First-principles data

CuCrS2 (copper chromium disulfide) in No. 160, (11-20) facet, 5.2 Å film by DFT-PBEsol => work function φ 5.0 eV
TaGe2 (tantalum digermanide) in No. 180, (0001) facet, 13.5 Å film by DFT-r2SCAN => work function φ 4.4 eV